Calculated properties

formula  space group  theory  Ga₂Al₃Sb₅–Ga₂Al₃P₅ mixing energy (Cm endmembers as reference) [meV per atom]
ordered Ga₀.₄Al₀.₆Sb₀.₄P₀.₆  Cm  N12  39.24